Simulation summary

Compound & System & Functional & Remark & Hf(film)–O(electrode) contacts per unit interface area [per nm²] & min. contact length (film Hf to electrode O) [Å] & Average Hf–O contact length (Hf in the film, O in the electrode) [Å] & O(film)–La(electrode) contacts per unit interface area [per nm²] & min. contact length (film O to electrode La) [Å] & Average O–La contact length (O in the film, La in the electrode) [Å] \\
\hline
Hf$_{0.5}$Zr$_{0.5}$O$_2$(001) thin-film capacitor (polar Pca21 phase, LaO-terminated LaNiO$_3$(001) electrodes, short-circuited) & 8 cation planes thick, ordered alloy, cubic perovskite LaNiO3 strained to fit the film, abrupt single-domain model, polarization counted from cubic fluorite, at the interface that the polarization points away from & r2SCAN+rVV10 & not checked against measurements; the electrode is strained by up to 6.2%; an electrode reconstructed & 3.8 & 2.10 & 2.10 & 15.1 & 2.41 & 2.45 \\